First-principles data

With MACE-MPA-0 (machine-learned potential), we obtain for Au₃InSb₂ [I4/mmm, No. 139] a formation energy of -0.1 eV per atom.